Crystal & System & Functional & Remark & DOS(E$_{F}$) of cation plane 1 [per eV per cation] & DOS(E$_{F}$) of cation plane 2 [per eV per cation] & DOS(E$_{F}$) of cation plane 3 [per eV per cation] & DOS(E$_{F}$) of cation plane 4 [per eV per cation] & DOS(E$_{F}$) of cation plane 5 [per eV per cation] & DOS(E$_{F}$) of cation plane 6 [per eV per cation] \\
\hline
a shorted capacitor of wurtzite Al0.67Sc0.33N (0001) between Al(111) electrodes & 8 cation planes thick, ordered alloy with zigzag chains of the rarer cation, fcc Al strained to fit the film, abrupt single-domain model, with 1/3 N removed and 1/3 O added for each outermost cation at its top interface, polarized away from the top interface, planes counted from the interface that the polarization points away from & r²SCAN+rVV10 & not checked against measurements & 0.033 & 0.0024 & 0.00037 & 5.7e-05 & 0.00012 & 0.00055 \\
shorted thin-film capacitor of wurtzite-structured Zn$_{0.67}$Mg$_{0.33}$O(0001) with N-terminated NbN(111) as top and bottom electrodes & 8 cation planes thick, ordered alloy with zigzag chains of the rarer cation, rock-salt NbN strained to fit the film, abrupt single-domain model, planes counted from the interface that the polarization points away from & r²SCAN+rVV10 & not checked against measurements; an electrode reconstructed & 0.0018 & 8e-05 & 1.2e-05 & 3.7e-06 & 6.8e-06 & 6.1e-05 \\